Relaxed structures from a DFT study of the etch step *Ga + *OH + HBr(g) → *Ga-Br + H2O(g) (HBr turning OH into H2O, with its Br going to Ga) on amorphous InGaZnO4 with 6.9 OH per nm²

They can include metastable forms and reference structures, such as a clean host or a free molecule. Learned potentials proposed many of the starting structures, and made any amorphous part.

A slab (BrGa12H13In12O54Zn12), relaxed in r2SCAN+rVV10 with the first 49 atoms held:
104
Lattice="10.829 0 0 0.3179 10.7511 0 0 0 27.5" pbc="T T F"
H 6.159 1.301 6.038
H 9.985 6.903 6
O 6.706 1.677 6.732
H 1.831 8.44 6.737
O 10.09 6.826 6.95
O 8.868 9.608 7.05
H 6.772 5.285 7.134
O 2.513 8.651 7.381
H 3.297 10.146 7.561
Zn 3.717 7.121 7.902
Zn 6.086 3.032 8.03
O 6.423 4.947 7.963
O 2.601 5.678 8.016
In 7.698 0.346 8.124
Zn 0.766 6.134 8.088
Ga 9.493 8.29 8.071
O 3.888 10.652 8.162
O 5.386 7.717 8.442
O 4.489 2.702 9.114
O 0.259 7.92 9.051
O 1.716 3.176 9.243
Zn 1.709 9.127 9.236
Ga 4.83 9.322 9.173
O 7.258 2.042 9.269
In 2.622 1.39 9.402
H 9.552 5.044 9.396
O 10.501 5.272 9.447
O 6.345 10.305 9.376
O 8.415 7.617 9.45
In 3.377 4.463 9.578
In 6.727 6.307 9.645
O 9.246 10.389 9.787
O 0.994 0.127 9.881
O 3.435 8.629 10.243
In 5.629 1.426 10.6
O 8.09 4.944 10.619
O 4.987 5.459 10.582
Ga 10.218 0.599 10.681
O 9.913 2.411 10.734
Zn 8.079 2.971 10.749
In 10.23 7.105 10.838
In 7.68 9.351 10.783
In 0.573 3.853 10.89
O 3.678 0.929 11.12
O 2.184 5.177 11.183
Zn 4.381 7.154 11.381
O 6.287 7.765 11.385
O 6.467 2.804 11.964
Zn 2.419 8.977 11.968
O 0.562 8.505 11.884
O 6.577 0.073 11.968
O 1.543 2.359 12.113
O 10.398 5.537 12.21
Zn 5.674 4.575 12.291
Ga 8.679 4.976 12.439
O 9.97 0.342 12.523
O 8.761 8.321 12.453
Ga 2.899 1.193 12.864
O 3.305 7.318 12.907
Ga 7.11 7.542 13.081
Ga 10.276 9.338 13.089
O 8.907 3.29 13.188
O 7.182 5.717 13.213
In 2.313 5.424 13.278
O 3.053 10.107 13.323
In 10.76 2.178 13.441
In 6.546 1.267 13.587
O 4.268 4.604 13.662
O 4.456 1.653 13.876
O 6.003 8.482 14.209
Zn 4.092 8.617 14.155
O 1.64 1.337 14.45
O 0.979 4.061 14.521
Ga 4.743 3.238 14.767
O 1.323 6.591 14.818
O 10.808 9.608 14.835
O 7.489 0.014 14.987
O 6.61 2.932 15.01
Ga 8.409 3.352 14.997
Zn 1.882 10.296 15.181
H 1.851 7.285 15.27
O 9.75 2.116 15.439
O 9.137 4.939 15.502
O 8.362 7.911 15.512
Ga 7.059 9.198 15.542
Zn 9.253 0.316 15.743
Ga 0.215 5.353 15.737
O 2.887 8.681 15.727
In 1.513 2.563 16.09
O 3.627 3.174 16.271
Zn 10.273 8.416 16.261
Ga 8.485 6.35 16.512
H 3.335 8.771 16.576
H 3.736 3.901 16.893
O 1.396 0.675 16.996
O 10.303 6.664 16.95
O 0.971 4.283 17.177
O 9.937 10.04 17.36
H 0.647 0.437 17.558
O 7.119 5.866 17.551
Br 5.899 9.352 17.559
H 6.61 6.636 17.83
H 0.501 4.338 18.014
H 9.249 9.981 18.03
